r2SCAN+rVV10 predicts that KTlCl2 in P4/mmm has a static permittivity of 11.8. r2SCAN predicts that NaCa4(BO3)3 in Ama2 has a static permittivity of 15.1.